Sc$_{6}$MnNi$_{5}$ (space group Pmma) by r²SCAN → ΔE$_{f}$ -0.4 eV atom⁻¹